Simulation summary

Al6AsP4Sb [Cm] was studied in DFT-PBEsol, where its lattice constant a equals 14.73 Å, its lattice constant b equals 3.964 Å and its lattice constant c equals 9.462 Å.
Within HSE06@PBE, the (100) surface of InGaAl2N4 [I-4] (4.6 Å film) is found to have a calculated smallest direct gap of 1.453 eV.
Within DFT-r2SCAN, BaSrZrTiO6 [I-4] is found to have an elastic Debye temperature of 578.9 K.
Within DFT-PBEsol, the N3NbTa2 (10-10) surface [P-62m] (18.0 Å thick film) is found to have a mean distance to the nearest neighbour of 2.054 Å, a distance between the film's outermost nuclei of 17.00 Å and a shortest distance between two atoms of 1.966 Å.